compound  space group  case  functional  electron affinity (EA) [eV]
SnPtO4  Cmmm, No. 65  (100) slab, 6.5 Å thick film  DFT (LDA)  6.56